Computed values

monoclinic hafnium oxide in #14, Mg_Hf center, charge 0, C1 symmetry, local vibrational mode: the only one, mainly a stretch of O-O by PBEsol at r²SCAN's lattice (remark: its lab check passed, but had no case like this; may lie within the host's longitudinal optical band) -> harmonic vibrational frequency 854 1/cm
Br–Si(100)(2×1) with one Si–Br bond per dimer atom, band of the Si-Br stretch of Br bonded to Si (mixed with the motion of the slab's own bonds; 8 modes per cell), 1.2 nm² surface cell by rev-vdW-DF2 (remark: less sure, as it couples to atoms that were held) -> intensity-weighted harmonic frequency ΣI_iω_i/ΣI_i 456 1/cm
α-cristobalite SiO2(101) with 4.9 single silanols per nm², band of the twist of SiH2 bonded to I and O (mixed with the rock of SiH2 bonded to I and O; one mode per cell) at the reacting site before the step O-SiH2I* + H2O → O-SiH2(OH)* + HI (earlier: SiH2I2 binds at O-H and loses I as HI), 1.6 nm² cell by r²SCAN+rVV10 (remark: such values missed their lab check in r2SCAN+rVV10) -> harmonic frequency 735 1/cm, harmonic frequency with H replaced by D 546 1/cm
OH-terminated monoclinic ZrO2(-111) (4.5 bridging OH nm⁻²), gain peak (mostly the O-H stretch of OH bonded to Hf and Zr) in the infrared difference spectrum (after less before, reacting groups only, field normal to the surface, 20 cm-1 line width) of the step O-H* + HfCl4 → O-HfCl3* + HCl, 1.3 nm² surface cell by r²SCAN+rVV10 (remark: such values missed their lab check in r2SCAN+rVV10; the product may have lower forms) -> harmonic frequency 3802 1/cm
β-Si3N4(0001) with 6.0 NH2 and 6.0 NH per nm², band of the symmetric N-H stretch of weakly hydrogen-bonded NH2 bonded to Si (4 modes per cell) at the reacting site before the step N-H* + SiMe3(NMe2) → N-SiMe2(NMe2)* + CH4, 1.5 nm² cell by PBEsol (remark: such values missed their lab check in r2SCAN+rVV10) -> intensity-weighted harmonic frequency ΣI_iω_i/ΣI_i 3367 1/cm
wurtzite gallium nitride, Sc_Ga-H_i, charge +1, Cs symmetry, local vibrational mode: the 2nd highest of 5, a bend or wag of H across its bond to N by RPBE at r²SCAN's lattice -> harmonic vibrational frequency 980 1/cm
cubic yttrium oxide, Al_Y-H_i, charge +1, C1 symmetry, local vibrational mode: the highest of 6, mainly a stretch of O-H by HSE06 at r²SCAN's lattice (remark: the structure may be metastable in r2SCAN; rough, as the stretch pulls hard on its neighbours) -> harmonic vibrational frequency 3408 1/cm
4H-silicon carbide, C_i center, 4H polytype, charge +2, Cs symmetry, local vibrational mode: the highest of 2, mainly a stretch of C-C by RPBE at r²SCAN's lattice -> harmonic vibrational frequency 1698 1/cm
H–Ge(100)(2×1) with one Ge–H bond per dimer atom, gain peak (mostly the symmetric C-H stretch of CH3 bonded to N) in the infrared difference spectrum (after less before, reacting groups only, field normal to the surface, 20 cm-1 line width) of the step Ge-H* + Hf(NMe2)4 → Ge-Hf(NMe2)3* + HNMe2, 1.3 nm² surface cell by r²SCAN+rVV10 (remark: the product may have lower forms) -> harmonic frequency 2948 1/cm
wurtzite AlN in P63mc, B on Al's site next to interstitial H, charge +1, Cs symmetry, local vibrational mode: the 3rd highest of 3 by RPBE at r²SCAN's lattice -> harmonic vibrational frequency 971 1/cm
gaseous AlF2I⁻, doublet, anion of: difluoroiodoaluminium by ωB97X-D3(BJ) -> harmonic normal-mode frequency no. 1 of 6 counted from the lowest 126 1/cm, harmonic normal-mode frequency no. 2 of 6 counted from the lowest 148 1/cm, harmonic normal-mode frequency no. 3 of 6 counted from the lowest 259 1/cm, harmonic normal-mode frequency no. 4 of 6 counted from the lowest 311 1/cm, harmonic normal-mode frequency no. 5 of 6 counted from the lowest 683 1/cm, harmonic normal-mode frequency no. 6 of 6 counted from the lowest 762 1/cm
gaseous TiH2F⁺, triplet, rearranged, cation of: fluorodihydridotitanium by ωB97X-D3(BJ) -> harmonic normal-mode frequency no. 1 of 6 counted from the lowest 171 1/cm, harmonic normal-mode frequency no. 2 of 6 counted from the lowest 337 1/cm, harmonic normal-mode frequency no. 3 of 6 counted from the lowest 620 1/cm, harmonic normal-mode frequency no. 4 of 6 counted from the lowest 770 1/cm, harmonic normal-mode frequency no. 5 of 6 counted from the lowest 977 1/cm, harmonic normal-mode frequency no. 6 of 6 counted from the lowest 4059 1/cm